According to DFT-r2SCAN, an O atom (of a hydroxyl; neighbours In at 2.13 Å (which has 5 O), In at 2.19 Å (6 O); H at 0.979 Å; 0.98 Å from the defect) at interstitial H (charge +1; as a hydroxyl; nearest metals Zn at 2.3 Å, In at 2.5 Å, In at 2.6 Å, Ga at 2.8 Å and Zn at 3.0 Å) in InGaZnO₄ with an amorphous structure (remark: not checked against measurements; a learned potential made the glass; without the cell's charged background, about 0.2 eV higher per unit of positive charge; with the core hole its sign may differ) has an initial-state O 1s core-level shift (CLS) from the mean O binding energy in the defect-free film of 0.34 eV and an O 1s BE shift (initial state only, same atom, defective minus pristine) of 0.83 eV. According to HSE06 (partly with r2SCAN force constants) + T-matrix and Boltzmann transport, a strontium-on-aluminum substitution in wurtzite aluminium nitride [P6₃mc, hexagonal] (charge -1, no free-carrier scattering, 1e20 defects/cm³, averaged over directions) (remark: the same calculation in r2SCAN missed its lab check on dopants that give free carriers; the defect's scattering is probably a little low) has a κ_L (300 K, boundary MFP 20 nm) of 27.3 W m-1 K-1, a κ_L (300 K, boundary MFP 100 nm) of 53.3 W m-1 K-1 and a κ_L (300 K, boundary MFP 1000 nm) of 77.6 W m-1 K-1. At the DFT (LDA) level, Zn-doped monoclinic ZrO₂ (P21/c) with Zn on 3.12% of cation sites and charge-compensating vacancies on 1.56% of O sites (clamped to the polar phase's (111) plane at +2% biaxial strain, in its own lowest orientation, one quasi-random Zr31ZnO63 cell) (remark: not checked against measurements) shows a tr(ε^S)/3 (static, relative) of 20.9, a clamped out-of-plane static dielectric constant, long axis tilted ~55° and 2-fold axis ~55° from the film normal, the normal lying within the obtuse angle of 21.8, an orientationally averaged ε_∞ of 5.42, a smallest eigenvalue of the static ε_r tensor at zero strain change of 18.3, an intermediate principal static dielectric constant at constant strain of 21.6 and an ε_max^S (static, largest principal value) of 22.8. At the r2SCAN+rVV10 level, a C atom (bonded to 3 H and C; one of 3 alike) of intact adsorbed GaEt3 on O(2×2)/Ru(0001) surface with hcp-site O at 1/4 ML coverage (coverage 0.99 per nm²) (remark: at best metastable, as a reacted form is lower) shows a C-H bond length (min) of 1.09 Å, a length of the longest carbon–hydrogen bond of 1.13 Å, a d(C–C) of 1.52 Å and a height relative to the topmost heavy atom of the surface before adsorption of 1.8 Å. According to ωB97M-V//ωB97X-D3(BJ), the gas-phase dissociative ionization e⁻ + SnCl3(OMe) → SnCl2(OMe) + Cl⁺ + 2 e⁻ (remark: not checked against measurements) has a thermochemical reaction threshold ΔE(0 K) of 16.58 eV. At the HISS level, Ge on Si's site next to a vacancy of N in beta-Si3N4 [P63/m] (on the N site with 3 Si neighbours at a mean 1.73 Å, net spin 1 μB at charge 0 and 0 μB at charge -1, in a metastable form at charge -1) (remark: such values missed their lab check) shows a vertical luminescence energy for conduction-band electron capture, initial defect charge 0 of 1.83 eV, a vertical photoionization energy for electron emission from charge state -1 of 4.29 eV, a vertical emission energy for recombination of a valence band hole with the defect in charge state -1 of 2.33 eV and a vertical excitation energy from the VBM to the defect level, initial charge state 0 of 4.79 eV. According to DFT-PBEsol, the band of the bend of OH bonded to Si (mixed with the motion of the slab's own bonds; Si-O stretch of OH bonded to Si; 2 modes per cell) at the reacting site before the step O-H* + Ru(EtCp)(dmpd) → O-Ru(EtCp)* + Hdmpd (dmpd = 2,4-dimethylpentadienyl) on α-cristobalite SiO2(101) with 4.9 single silanols per nm² (1.6 nm² cell) (remark: such values missed their lab check in r2SCAN+rVV10) has a mean harmonic wavenumber weighted by IR intensity of 991 1/cm. According to r2SCAN on r2SCAN+rVV10 geometries, the adsorbed product of the step HfCp(NMe2)3 → Hf(C5H5)(NMe2)2* + NMe2* on clean Si(100)-p(2×2) with buckled dimers (coverage 0.85 per nm²) (remark: the product may have lower forms) has an adsorbate-induced VL shift vs. the surface before adsorption of -1.64 eV. At the HSE06 ΔSCF on r2SCAN+rVV10 geometries level, a surface Zr atom (bonded to 6 O, and to Cl of the adsorbate; 1.7 Å below the adsorbate-free surface's top heavy atom) beside reacted HCl (split into Cl (on Zr) and H (on O)) on hydroxylated m-ZrO₂(1̄11) slab with 4.5 bridge-bonded OH per nm² of surface (coverage 0.75 per nm²) (remark: its lab check passed, but had no case like this; its calibration, in a metal, may not carry over; other products may be lower; less sure for a transition metal in a compound) shows a Zr 3d5/2 binding energy (referenced to the vacuum level of the adsorbate-free surface, calibrated to one measured line) of 186.25 eV. According to PBEsol ΔSCF on r2SCAN+rVV10 geometries, a Cl atom (in Cl3Hf; bonded to Hf; accepting an H bond from N; one of 3 alike) of the adsorbed product of the step N-H* + HfCl4 → N-HfCl3* + HCl on (101̄0) surface of GaN with one NH₂ group bound to each outermost gallium atom and one hydrogen atom to each outermost nitrogen atom (coverage 1.01 per nm²) (remark: not checked against measurements; the product may have lower forms) has a Cl 2p3/2 XPS chemical shift referenced to the Cl atom bonded to Hf in the free HfCl₄ molecule of -3.39 eV. At the r2SCAN+rVV10 level, a surface Mo atom (bonded to O and 10 Mo, and to F of the adsorbate; 1.1 Å below the adsorbate-free surface's top heavy atom; one of 3 alike) beside intact adsorbed MoF6 on half-monolayer (2×1) phase of O in triply coordinated sites on Mo(110) (coverage 0.89 per nm²) (remark: partly dissociated, with a bond stretched by over 18%; at best metastable, as a reacted form is lower; a bond of the surface opens) shows a d(Mo–O) of 2.07 Å, a shortest Mo–Mo bond length of 2.64 Å, a largest bonded Mo–Mo distance of 3.22 Å and a surface–adsorbate Mo–F bond length of 2.20 Å. According to TASK on r2SCAN geometries, bulk GaAs (F-43m) in which 1.56% of the arsenic sites are occupied by tellurium (impurity density 3.4×10²⁰ cm⁻³) (periodic array of neutral dopants, at the undoped r2SCAN lattice, no spin-orbit coupling) (remark: not checked against measurements) has a valence-band shift ΔE_v relative to the undoped crystal, aligned at the host cores of -0.025 eV, an unfolded weight at the valence band edge E_v of 99 %, a Te character at the top of the valence band of 1.1 %, a CBM energy of the doped crystal relative to the pristine CBM, after alignment at the host cores of -0.016 eV, a retained spectral weight at the conduction band minimum (CBM) of 99 % and a Te-projected weight of the conduction-band edge of 0.4 %. At the r2SCAN+rVV10 level, a polar o-phase (Pca21) HfO₂ (101) film with 8 layers of metal ions and vacuum on both sides (polar axis c, 1×2 cell, with 1 × (OH⁻ added on the positive face and H⁺ added on the negative face) per 73 Å² cell) (remark: not checked against measurements; includes the effect of the field from its faces' net charge) shows an excess stress per surface in the direction of the 5.01 Å cell edge (positive values tensile) of -1.34 N/m, a half the slab's total excess 2D stress perpendicular to the 5.01 Å lattice vector (tensile positive) of 3.52 N/m and an absolute off-diagonal in-plane component of the excess stress tensor per face, with one axis along the 5.01 Å cell edge of 0.67 N/m. According to a collision-limit estimate on r2SCAN-D4//PBE0-D3(BJ), the gas-phase reaction [Cu(OAc)]2 → 2 Cu(OAc) (remark: not checked against measurements) has a log10 of an upper bound on the high-pressure rate constant in s⁻¹ at 200 °C of -25.8, a log10 of an upper bound on the high-pressure rate constant in s⁻¹ at 300 °C of -17.8 and a log10 of an upper bound on the high-pressure rate constant in s⁻¹ at 400 °C of -12.2. According to r2SCAN-D4//ωB97X-D3(BJ), the gas-phase dissociation TaCl(OMe) → Ta(OMe) + Cl (remark: not checked against measurements; a ground state's spin is unsure) has a ΔE_diss(0 K) of 5.71 eV. At the HISS level, an O vacancy with added 2 F near the interface of amorphous HfO2 on amorphous In3GaZn2O8 (0.1 Å into the amorphous HfO2 from interface 1) (remark: one site in one model; not checked against measurements) shows an E_B (positive = exothermic binding) from 2 atomic F, same charge 0 on both sides of the reaction of 11.45 eV.